DFT results

With GGA-PBE, we obtain for tetragonal Fe₂Ni (space group I4/mmm) (biaxial ε∥ = +1.6%, (001) plane) (remark: doubtful) a strain energy Es of 4.285 meV/atom.

With GGA-PBE, we obtain for a nanosheet of Mo₂SSe₃ (uniaxial strain εxx = +3.2%, x ∥ shortest lattice vector) a strain energy Es of 9.612 meV/atom and a uniaxial stress (tension positive) of 3.003 N/m.